Compound; Space group; Theory; Result
Y2FeCo3; No. 194; r²SCAN; "resistivity times mean free path along worst axis 17.7 ×10⁻¹⁶ Ω m²; spin polarisation of current 33 %"
Hf5S8; No. 12; r²SCAN; resistivity times mean free path along worst axis 108 ×10⁻¹⁶ Ω m²